Simulation summary

[MS-B86bl] V2Hf3Se9Te (P3m1, trigonal) (remark: doubtful: it includes the strain energy of another functional's geometry): energy of formation = -1.0 eV per atom
[DFT (r2SCAN)] PtCoGe8 (C222, orthorhombic): energy of formation = 0.0 eV per atom
[DFT (LDA)] Ge2SeTe (Cm) (remark: doubtful: it includes the strain energy of another functional's geometry): energy of formation = -0.1 eV per atom
[hybrid DFT (HSE06)] Au7PtHf (Imm2, orthorhombic): energy of formation = -0.2 eV per atom
[PET-MAD-S 1.6 (machine-learned potential)] Zr2GeSb3 (P-4m2, tetragonal): energy of formation = -0.6 eV per atom
[r²SCAN+D3(BJ)] Pb3CGe2 (P-4m2, tetragonal) (remark: doubtful: it includes the strain energy of another functional's geometry): energy of formation = 0.8 eV per atom
[HSE06+D3(BJ)] Cu2SnTe3 (P21/m) (remark: doubtful: it includes the strain energy of another functional's geometry): energy of formation = 0.0 eV per atom [lab value: Cu2SnTe3 (phase not stated): formation enthalpy = -118.7 kJ/mol (298 K, EMF)]
[DFT (r2SCAN)] Ni7Cr (P4/mmm, tetragonal) (remark: doubtful): energy of formation = 0.0 eV per atom
[MACE-MPA-0 (machine-learned potential)] GeHfO4 (Amm2, orthorhombic): energy of formation = -2.6 eV per atom
[PBEsol+D3(BJ)] MgCdSi2As4 (I-4) (remark: doubtful: it includes the strain energy of another functional's geometry): energy of formation = -0.1 eV per atom
[r²SCAN+D3(BJ)] RuS4 (C2/c, monoclinic): energy of formation = 0.1 eV per atom
[DFT (LDA)] SnInTi4 (P-6m2, hexagonal): energy of formation = -0.3 eV per atom
[DFT (LDA)] Pd6CrY (P4/mmm, tetragonal) (remark: not the ground state): energy of formation = -0.4 eV per atom
[PET-OMAD-S (machine-learned potential)] Sn2Cd2STe3 (Pmmm, orthorhombic): energy of formation = -0.3 eV per atom
[r²SCAN+rVV10] Cr3NbC2N2 (C2/m, monoclinic) (remark: doubtful: it includes the strain energy of another functional's geometry): energy of formation = -0.4 eV per atom
[DFT (r2SCAN)] Bi3Hg3Te5Se (Cm, monoclinic): energy of formation = -0.2 eV per atom